Simulation summary

orthorhombic ZrTiSi4 in Amm2, at 12 GPa by DFT-PBEsol => density of states within about 0.2 eV of the Fermi level 0.217 states/eV per atom
monoclinic MgZnO2 in Cm, Cm order with 54% unlike pairs by r2SCAN+D4 (remark: doubtful: it includes the strain energy of another functional's geometry) => energy of formation -2.33 eV/atom